Within r2SCAN, cubic strontium zirconium tin oxide (Sr2ZrSnO6) [Fm-3m] is found to have an electron effective mass of 0.38 m_0.
orthorhombic ordered Sn0.5Ge0.25Si0.25O2 [Cmm2] was studied in SCAN, where its electron effective mass equals 0.25 m_0.
trigonal Al3PAsSb [P3m1] was studied in PBEsol, where its electron effective mass equals 0.33 m_0.
Within LDA, monoclinic barium strontium titanium oxide (Ba2SrTi3O9) [Pm] is found to have an electron effective mass of 0.66 m_0.
trigonal SnGe2S3 [P3m1] was studied in PBEsol (remark: doubtful: the gap is so narrow that the bands may be inverted), where its electron effective mass equals 0.08 m_0.
Within revPBE+D3(BJ), a 2D form of BiSb5Se3Te6 (+0.75% uniaxial strain along a shortest lattice vector) is found to have an electron effective mass of 0.10 m_0.
AlBN2 [P3m1] (at 4 GPa) was studied in PBEsol, where its electron effective mass equals 0.49 m_0.
B12PbGe [P4/mmm] was studied in LDA (remark: doubtful), where its electron effective mass equals 0.29 m_0.
A 2D form of GaN (gallium nitride) was studied in PBEsol, where its electron effective mass equals 0.23 m_0.
tetragonal ordered Ba0.5Sr0.5HfO3 [P4/mmm] (-1% uniaxial strain along [010]) was studied in PBE, where its electron effective mass equals 0.48 m_0.
Within r2SCAN, monoclinic KH2PO3Te [Cm] (+2.4% uniaxial strain along [010]) is found to have an electron effective mass of 0.66 m_0.
Within r²SCAN+D4, monoclinic ordered Mg0.25Cd0.5Zn0.25S [Pm] (+2.4% biaxial strain in the (001) plane) is found to have an electron effective mass of 0.20 m_0.
Within PBEsol+SOC, CsCl-type rubidium chloride (+1% biaxial strain in the (110) plane) is found to have an electron effective mass of 0.36 m_0. In the lab, unstrained RbCl (rock salt, Fm-3m) shows an electron mass of 1.04 m_e (polaron mass).
orthorhombic lanthanum aluminum oxide (La3AlO6) [Amm2] was studied in r2SCAN (remark: doubtful), where its electron effective mass equals 0.99 m_0.
Within LDA (VWN), Sc3GaN4 [R-3m] (on the lattice of Sc3InN4) is found to have an electron effective mass of 0.35 m_0.
cubic rubidium sodium selenide (RbNaSe) [F-43m] was studied in SCAN, where its electron effective mass equals 0.30 m_0.
Li2GeWO6 [P4/m] was studied in PBE+U, where its electron effective mass equals 0.36 m_0.
monoclinic ordered Sn0.5Ge1.5SiN4 [Pm] (+2.4% uniaxial strain along [100], other dimensions held) was studied in PBE+D3(BJ), where its electron effective mass equals 0.30 m_0.
rhombohedral gallium scandium oxide (GaSc3O6) [R3] (+1% biaxial strain in the (0001) plane) was studied in PBEsol, where its electron effective mass equals 1.80 m_0.
polar orthorhombic zirconia (-1% biaxial strain in the (100) plane) was studied in PBEsol, where its electron effective mass equals 1.21 m_0.
trigonal ordered Sn0.2Si0.8C [P3m1] was studied in PBE, where its electron effective mass equals 0.36 m_0.
LiZnP [F-43m] (+2.25% uniaxial strain along [110]) was studied in SCAN, where its electron effective mass equals 0.33 m_0.
Within PBE, rhombohedral ordered Na0.5Li0.5TaO3 [R3] (-3% biaxial strain in the (10-10) plane) (remark: doubtful) is found to have an electron effective mass of 0.73 m_0.
Within PBEsol, SiGe [Imm2] (-1.6% uniaxial strain along [100]) (remark: doubtful: the gap is so narrow that the bands may be inverted) is found to have an electron effective mass of 0.25 m_0.
Within PBEsol, monoclinic ordered MgS0.25Se0.25Te0.5 [Pm] is found to have an electron effective mass of 0.21 m_0.
Within PBE+D3, triclinic ordered ZnSn0.25Ge0.25Si0.5N2 [P1] is found to have an electron effective mass of 0.24 m_0.
Within mBJ, TaSbO5 [P2/m] is found to have an electron effective mass of 0.49 m_0.
tetragonal ordered LiTa0.5Nb0.5O3 [P4/mmm] was studied in LDA, where its electron effective mass equals 0.38 m_0.
Al4P2AsSb [R3m] was studied in PBE, where its electron effective mass equals 0.34 m_0.
triclinic CsSrCl3 (cesium strontium chloride) [P1] (on the lattice of CsSrBr3) was studied in revPBE+D3(BJ), where its electron effective mass equals 0.47 m_0.
Within PBEsol, Sr2GaSbO6 [Fm-3m] is found to have an electron effective mass of 0.19 m_0.
Within r²SCAN+rVV10, rhombohedral CrBr3 (chromium tribromide) [R-3] (remark: doubtful) is found to have an electron effective mass of 2.05 m_0.